Crystal	Symmetry	System	Functional	Result	experimental value
YNi2B2C	I4/mmm	+1% biaxial strain in the (001) plane	PBEsol	theoretical E_gap 0.00 eV	unstrained YNi2B2C (I4/mmm): band gap 0 eV (a metal, no gap)
α-WC	-	biaxially strained by +3% in the (0001) plane, cell otherwise fixed	r2SCAN	density of states within about 0.2 eV of the Fermi energy 0.152 states/eV per atom; ⟨vF⟩ 5.101 10⁵ m/s; energy relative to the unstrained structure 52.95 meV per atom; mean in-plane stress σ∥ (positive = tensile) 25.49 GPa	-
NaCl-type TlBr	-	-	PBEsol	εs 18.5	TlBr (Pm-3m): static permittivity 29.8 (table mostly at 300 K)
TiAlSnLaO₆	F4̄3m, No. 216	+2% axial strain along [111] at fixed cross-section	SCAN	electron effective mass m* 1.57 m₀	-